Calculated properties

At the LAK level, Ba2ScFeO6 (Fm-3m) (remark: not the ground state) shows an average volume per atom of 13 Å3/atom. According to CHGNet 0.3.0 (machine-learned potential), AlAsO4 (P2/c) has a min. optical phonon freq. at Γ (imag. as negative) of 181.1 cm-1. According to HSEsol, CdSnTe<sub>2</sub> (No. 156) ((0001) in-plane biaxial strain of +3%) has a calculated E<sub>g</sub>^dir of 0.271 eV. According to PET-OMAD-S (machine-learned potential), Mg<sub>3</sub>Sr<sub>2</sub>AsP<sub>7</sub> (No. 8) has a shear sound speed (polycrystalline) of 3.326 km s⁻¹ and a Θ<sub>D</sub> (elastic) of 398.5 K. At the optB88-vdW level, CuRu<sub>3</sub>Ti<sub>4</sub> (No. 47) (remark: doubtful: it includes the strain energy of another functional's geometry) shows a formation energy of -0.6 eV per atom. According to PBEsol, HgKCsTe (No. 216) has a CBM effective mass of 0.32 m0. According to PBEsol, W<sub>3</sub>Ta<sub>2</sub>Hf (No. 164) (fixed TiTa<sub>2</sub>W<sub>3</sub> cell) has a DOS near E<sub>F</sub> (about ±0.2 eV) of 0.924 states/eV per atom, an orientationally averaged unscreened plasma frequency of 6.916 eV, a ħω_p,ab of 7.055 eV, a Drude plasma energy ħω_p along the c axis of 6.630 eV, a (ρλ)_avg over directions of 6.313 10⁻¹⁶ Ω m² and an ab-plane ρ × λ of 6.081 10⁻¹⁶ Ω m². According to HSE06, AgCuAl2Te4 (I-42m) has a CBM effective mass of 0.15 m0. At the PBEsol level, In2AlGaAs2Sb2 (#6) (+1.5% biaxial strain in the (001) plane) (remark: without LO-TO splitting) shows a maximum zone-center phonon frequency (no LO-TO splitting) of 317 cm-1. According to PBEsol, Sr<sub>3</sub>Na<sub>3</sub>P<sub>2</sub>Sb (No. 189) (remark: without LO-TO splitting) has a maximum zone-center phonon frequency (no LO-TO splitting) of 219 cm-1. According to PBEsol+SOC, rhombohedral elemental antimony ((11-20) in-plane biaxial strain of -0.5%) (remark: doubtful: the k-mesh, or the interpolation on it, may be too coarse) has a DOS near E<sub>F</sub> (about ±0.2 eV) of 0.072 states/eV per atom. At the r²SCAN level, Cu3Au-type Ir<sub>3</sub>Ti (at 10 GPa) (remark: without LO-TO splitting) shows a maximum zone-center phonon frequency (no LO-TO splitting) of 229 cm-1. At the r2SCAN+D3(BJ) level, gallium(II) telluride (No. 160) shows a density of 5.402 g/cm3, a mean nearest-neighbour distance of 2.545 Å, a lattice parameter along the a axis of 4.070 Å, a lattice parameter c of 25.37 Å and an average distance from the Te site to its 3 nearest neighbors of 2.665 Å. When GaTe (monoclinic, C2/m) is measured, the density is 5.44 g/cm³. At the vdW-DF2 level, CuSr<sub>2</sub>O<sub>2</sub>F<sub>2</sub> (No. 139) shows a formation energy of -3.0 eV per atom. According to r2SCAN+SOC, CsCaLaCl6 (P312) has a formation energy of -2.7 eV per atom. According to HSEsol, Cr<sub>2</sub>V (No. 227) has an average volume per atom of 12 Å3/atom. At the PBEsol level, ZnPtAgSc (No. 216) shows a bulk elastic modulus of 135 GPa. At the r2SCAN+D3(BJ) level, GaInSSe (No. 8) ((001) in-plane biaxial strain of -0.75%) shows an energy difference ΔE with respect to the unstrained lattice of 0.578 meV/atom and a ⟨σ<sub>∥</sub>⟩ (tension positive) of -0.592 GPa. At the PBEsol level, Al<sub>2</sub>NP (No. 115) (under uniaxial strain of -2.4% in the [100] direction, other dimensions fixed) shows an orientationally averaged unscreened plasma frequency of 2.102 eV, a (ρλ)_avg over directions of 54.28 10⁻¹⁶ Ω m², an energy difference ΔE with respect to the unstrained lattice of 5.173 meV/atom and a σ<sub>uniaxial</sub> (tensile > 0) of -4.760 GPa. According to r²SCAN, CuAgSn (P4/nmm) has a formation energy of 0.2 eV per atom. According to PBEsol, Cs<sub>2</sub>TeCl<sub>4</sub>I<sub>2</sub> (No. 87) has a CBM effective mass of 0.36 m0. According to PBEsol+D3(BJ), Al<sub>3</sub>InAs<sub>4</sub> (No. 25) has an average volume per atom of 24 Å3/atom. At the PET-OMat-S (machine-learned potential) level, ZnLiSr (No. 129) shows a single-crystal elastic constant C44 of 13.77 GPa, an isotropic Poisson ratio (VRH) of 0.301, a polycrystalline P-wave velocity of 3.217 km s⁻¹, a shear sound speed (polycrystalline) of 1.716 km s⁻¹ and a Θ<sub>D</sub> (elastic) of 188.5 K. According to LAK, Al<sub>3</sub>Mo<sub>2</sub> (No. 83) has a DOS near E<sub>F</sub> (about ±0.2 eV) of 0.574 states/eV per atom. At the HSE06 level, Hg<sub>3</sub>BeTe<sub>4</sub> (No. 115) shows a calculated E<sub>gap</sub> of 0.6 eV. At the HSE06 level, TaAl2 (P6222) (at 10 GPa) shows a min. optical phonon freq. at Γ (imag. as negative) of -74.45 cm-1. According to LDA, Sn<sub>2</sub>SSe (No. 141) (at 2 GPa) has a calculated E<sub>gap</sub> of 0.0 eV. At the PET-OMAD-S (machine-learned potential) level, MgAu2Al (Cm) shows a bulk elastic modulus of 102 GPa. At the PBEsol level, SrRuCdH6 (Cm) (remark: doubtful: it relaxed to a cell whose proportions differ from the given one's by over 8%) shows a bulk elastic modulus of 41 GPa. According to PBEsol0, Ag2GaInS4 (I-4) has a calculated E<sub>gap</sub> of 2.4 eV. According to r²SCAN, Ti5Ir3 (P4/mmm) has an electron-phonon resistivity at 300 K of 48 μΩ·cm. At the LDA level, BiLaRa<sub>2</sub>O<sub>6</sub> (No. 12) shows a formation energy of -2.7 eV per atom.